Computed values

[r2SCAN meta-GGA] Pd-Au-Zn compound Pd3AuZn6 [P2_1/m]: V/N = 14.3 Å³/atom
[r2SCAN+rVV10] yttrium palladium sulfide (Y8PdS3) [P6_3mc]: magnetisation μ_0M = 0.00 T, spin polarization at the Fermi level = -6 %
[r2SCAN+rVV10 shifted to the HSE06 gap] Sr5As2P6 [C2/m]: calculated E_onset − E_g = 0.40 eV, lowest photon energy with direct absorption coefficient α_dir ≥ 10 μm⁻¹ = 2.30 eV, direct-transition absorption coefficient α(589 nm) = 1.0 per μm, ideal solar cell efficiency η (thickness L = 0.5 μm, direct absorption) = 17.2 %
[r2SCAN+SOC] Mn2Pd3Pt4 [C2/m]: magnetocrystalline anisotropy energy per unit volume = 2.74 MJ/m³, magnetic anisotropy energy (MAE) = 1.2 meV per magnetic atom
[r2SCAN meta-GGA] La-Ta-Nb-Ir compound LaTaNbIr2 [I-4m2]: interband imaginary permittivity ε″ at 3 eV = 11, interband imaginary permittivity ε″ at 5 eV = 13
[r2SCAN meta-GGA] mercury zinc plutonium oxide (HgZn2PuO6) [P1]: electron m* at 18° relative to [011] = 4.4 m_e, electron m* at 8° relative to [1−11] = 8.7 m_e, electron m* at 19° relative to [11−1] = 17 m_e
[r2SCAN meta-GGA] barium rhodium hydride (BaRhH3) [C222_1]: E_f = -0.56 eV atom⁻¹
[r2SCAN meta-GGA] NaCO2Br [C2/m]: electron band mass = 0.52 m_e
[r2SCAN+rVV10] Li2Pd(OH)6·2H2O [P2_1/c]: electron band mass = 3.20 m_e
[r2SCAN meta-GGA] terbium gold aluminum silicide (Tb2AuAl6Si4) [R-3m]: bulk resistivity times mean free path along the axis where the product is largest = 197 ×10⁻¹⁶ Ω m²
[r2SCAN meta-GGA] palladium telluride (Pd3Te2) [Cmcm]: modulus of rigidity (G) = 26.0 GPa, E = 72.4 GPa, Poisson ratio = 0.39, density = 9.62 g/cm³, K = 113 GPa, A^U = 0.18; vs observed: density = 9.87 g/cm³ (Rh3Te2 type, X-ray density, X-ray diffraction)
[r2SCAN+rVV10] C24H20N4O4 [P-1]: electron band mass = 3.60 m_e